Q: What does DFT-r2SCAN give for PdPb (Pnma)?
A: The total magnetic moment per atom is 0.0 μB/atom.

Task: estimate the DFT-r2SCAN result for Hf3B3N (R-3m).
Answer: shear modulus 197 GPa and elastic modulus (E) 465 GPa